DFT (PBEsol) gives the (11-20) surface of InAlNSb (space group P3m1) (5.8 Å film) a surface energy per unit area of 0.4 J/m².
DFT (PBE) predicts that the tetragonal TaWMo (1 1 0) surface (space group I4mm) (11.2 Å film) (remark: doubtful: it includes the strain energy of another functional's geometry) has a surface energy per unit area of 2.9 J/m².
DFT (PBE) predicts that the (110) surface of Fe3PtPd2 (space group P4/mmm) (7.7 Å film) has a surface energy per unit area of 1.9 J/m².
DFT (PBEsol) predicts that the cubic MnZn (1 1 0) surface (space group Pm-3m) (8.3 Å film) has a surface energy per unit area of 1.9 J/m².
DFT (PBEsol) predicts that the monoclinic BaSnO2 (0 1 0) surface (space group P21/c) (5.5 Å film) has a surface energy per unit area of 0.2 J/m².
rVV10 predicts that the monoclinic BiSb (0 1 0) surface (space group P21/m) (9.0 Å film) (remark: doubtful: it includes the strain energy of another functional's geometry) has a surface energy per unit area of 0.5 J/m².
DFT (PBE) gives the Cu (1 1 1) surface (16.8 Å film) a surface energy per unit area of 1.3 J/m². In the lab, Cu (fcc, Fm-3m) shows a mean surface energy of 1.75 J/m².
DFT (PBEsol) predicts that the tetragonal Zr4CP4 (1 0 0) surface (space group I4/mmm) (6.9 Å film) has a surface energy per unit area of 0.9 J/m².
PET-OMat-S (machine-learned potential) predicts that the tetragonal Co2PtNiAl4 (1 1 0) surface (space group P4/mmm) (9.9 Å film) has a surface energy per unit area of 1.7 J/m².
revTPSS gives the tetragonal YSc2InN4 (1 0 0) surface (space group I-4m2) (6.9 Å film) (remark: doubtful: it includes the strain energy of another functional's geometry) a surface energy per unit area of 1.1 J/m².
WC gives the (100) surface of Co2NiSi6 (space group Immm) (7.5 Å film) (remark: doubtful: it includes the strain energy of another functional's geometry) a surface energy per unit area of 1.9 J/m².
DFT (PBEsol) gives the KCl (1 1 0) surface (8.8 Å film) a surface energy per unit area of 0.3 J/m². Experiment gives KCl (Fm-3m) a mean surface energy of 0.11 J/m² (298 K).
DFT (PBEsol) predicts that the tetragonal InBi (1 0 0) surface (space group P4/nmm) (9.8 Å film) has a surface energy per unit area of 0.5 J/m².
DFT-LDA predicts that the tetragonal Y2ScInN4 (1 0 0) surface (space group I4/mmm) (4.8 Å film) (remark: doubtful: it includes the strain energy of another functional's geometry) has a surface energy per unit area of 1.2 J/m².
DFT (PBE) gives the double perovskite MgLa2TiO6 (0 1 0) surface (8.4 Å film) (remark: doubtful: it includes the strain energy of another functional's geometry) a surface energy per unit area of 1.0 J/m².
MACE-MPA-0 (machine-learned potential) predicts that the monoclinic CaMgH4 (1 0 0) surface (space group P21/m) (11.5 Å film) has a surface energy per unit area of 0.9 J/m².
DFT (PBEsol) gives the (010) surface of HfTiSi4 (space group Amm2) (3.6 Å film) a surface energy per unit area of 2.2 J/m².
DFT-LDA predicts that the (010) surface of MgZnO2 (space group Cm) (8.3 Å film) (remark: doubtful: it includes the strain energy of another functional's geometry) has a surface energy per unit area of 1.4 J/m².
MACE-MPA-0 (machine-learned potential) gives the zinc blende CdS (1 1 0) surface (6.2 Å film) a surface energy per unit area of 0.4 J/m².
PET-OMat-S (machine-learned potential) gives the hexagonal Mg5In (10-10) surface (space group P-62m) (9.6 Å film) a surface energy per unit area of 0.7 J/m².
PET-OMAD-S (machine-learned potential) gives the rhombohedral MgCu3 (11-20) surface (space group R-3m) (8.1 Å film) a surface energy per unit area of 1.1 J/m².
PET-MAD-S 1.6 (machine-learned potential) gives the monoclinic Nb2WMo2 (1 0 0) surface (space group C2/m) (19.5 Å film) a surface energy per unit area of 2.7 J/m².
PET-OMat-S (machine-learned potential) gives the orthorhombic TiCuAl2 (1 0 0) surface (space group Imm2) (4.1 Å film) a surface energy per unit area of 1.5 J/m².
r2SCAN+rVV10 gives the hexagonal NbSiC2 (10-10) surface (space group P63mc) (13.8 Å film) (remark: doubtful: it includes the strain energy of another functional's geometry) a surface energy per unit area of 1.6 J/m².
PET-OMat-S (machine-learned potential) gives the orthorhombic FeB (0 0 1) surface (space group Cmcm) (5.9 Å film) a surface energy per unit area of 3.0 J/m².
PBE+D3(BJ) gives the β-Si3N4 (0001) surface (7.3 Å film) (remark: doubtful: it includes the strain energy of another functional's geometry) a surface energy per unit area of 3.0 J/m². Experiment gives Si3N4 (phase not stated) a mean surface energy of 1.8 J/m² (powder, clean, not oxidised).
DFT (PBEsol) gives the cubic InCo (1 1 0) surface (space group Pm-3m) (17.4 Å film) a surface energy per unit area of 1.3 J/m².
MACE-MPA-0 (machine-learned potential) predicts that the (100) surface of Sr2CN2Cl2 (space group C2/m) (9.5 Å film) has a surface energy per unit area of 0.7 J/m².
DFT (PBEsol) predicts that the (110) surface of zinc-blende BP (space group F-43m) (11.2 Å film) has a surface energy per unit area of 2.2 J/m².
PET-OMAD-S (machine-learned potential) predicts that the orthorhombic AgAu2 (0 1 0) surface (space group Immm) (8.2 Å film) has a surface energy per unit area of 1.2 J/m².
PET-OMat-S+D3(BJ) (machine-learned potential) gives the (110) surface of zinc-blende InSb (space group F-43m) (18.8 Å film) a surface energy per unit area of 0.5 J/m².
PET-MAD-S 1.6 (machine-learned potential) predicts that the hexagonal ThCu2 (11-20) surface (space group P6/mmm) (10.8 Å film) has a surface energy per unit area of 1.5 J/m².